| formula | system | method | remark | result |
|---|---|---|---|---|
| diffusive transport of niobium along the Rh(111)/TiN(111) coincidence interface (TiN terminated by Ti) | lattices matched 16:13 by surface cells, in-plane rotation 13.9°, TiN lattice strained to fit by -0.4% and -0.4% | PBEsol | the same calculation in r2SCAN missed its lab check; an idealized interface; metastable, as the host can rebuild around the defect | ΔE_seg (reference: most stable solute site in bulk Rh, negative = segregation favored) 0.11 eV |
| magnesium at a Σ3 (112)[1-10] symmetrical tilt grain boundary in face-centered cubic rhodium | solute coverage 1.41 atoms/nm² | PBEsol | the same calculation in r2SCAN missed its lab check | min. E_seg, E(most stable segregation site) − E(most stable site in bulk Rh) -0.23 eV |
| Ru diffusion along the Rh(111)/Si-terminated 3C-SiC(111) coincidence interface | lattices matched 4:3 by surface cells, in-plane rotation 30°, SiC lattice strained to fit by 0.7% and 0.7% | r²SCAN | this method missed its lab check; an idealized interface; not relaxed in its magnetic state | ΔE_seg (reference: most stable solute site in bulk Rh, negative = segregation favored) 0.00 eV |